DFT results

With r²SCAN+rVV10, we obtain for amorphous Si9C54H37 (at.%, 2.378 g/cc) (remark: a learned potential made the glass; the glass is under strong stress; this method failed its lab check; its conductivities tend to be low) a κ_AF at room temperature of 1.11 W/m·K and a heat diffusivity at room temperature of 0.546 mm²/s. Calculations on amorphous Si31N43H26 (at.%, 2.112 g/cc) with r²SCAN+rVV10 (remark: a learned potential made the glass) yield a clamped-ion relative permittivity of 3.37 and an ε(0) of 6.09. With r²SCAN with HSE06's shift, we obtain for amorphous Ge5Se24S71 (remark: a learned potential made the glass; this method failed a lab check: Tauc gap, between like materials) a computed Tauc gap of 2.206 eV. With r²SCAN+rVV10, we obtain for amorphous (HfO2)0.63(Al2O3)0.212(TiO2)0.158 (remark: a learned potential made the glass) a k_min(300 K) in the Cahill-Pohl model of 1.1 W/m·K, a Cahill-Pohl minimum thermal conductivity at high temperature of 1.2 W/m·K, a longitudinal speed of sound of 5.44 km/s and a transverse sound velocity of 2.87 km/s. Calculations on amorphous In53Ga18Zn15Sn14 oxide with r²SCAN+rVV10 (remark: a learned potential made the glass; this method failed its lab check; its conductivities tend to be low) yield a κ_AF at room temperature of 0.815 W/m·K and a heat diffusivity at room temperature of 0.320 mm²/s. Calculations on amorphous Zr40Bi34Te26 oxide with r²SCAN+rVV10 (remark: a learned potential made the glass; this method failed its lab check; its conductivities tend to be low) yield a κ_AF at room temperature of 0.570 W/m·K and a heat diffusivity at room temperature of 0.274 mm²/s. Calculations on amorphous Ge20As19Se37S24 with r²SCAN+rVV10 (remark: a learned potential made the glass; this method failed its lab check; its conductivities tend to be low) yield a κ_AF at room temperature of 0.159 W/m·K and a heat diffusivity at room temperature of 0.121 mm²/s. With r²SCAN+rVV10, we obtain for amorphous Si67N33 (at.%, 2.565 g/cc) (remark: a learned potential made the glass) a Young's modulus of 163.948 GPa, a ⟨CN⟩ of 3.657, an average bond distance of 2.037 Å, a formation energy of -0.452 eV atom⁻¹ and a calculated pressure of -2.263 GPa.